Calculated properties

When the (10-10) surface of RuAl6Si2 (P-62m) (17.5 Å film) is calculated with HISS, the theoretical energy gap is 0.0 eV.

We ran vdW-DF-cx on a N substitutional on O in Rb2BaO2 (C2/m, #12) (1 of 14 replaced) (remark: doubtful: the moment doesn't fit the electron count, so bands are partly filled on this k-mesh) and found that its total spin moment m_s of the cell is 1.169 Bohr magnetons and its highest spin magnetic moment among all atomic sites is 1.054 Bohr magnetons.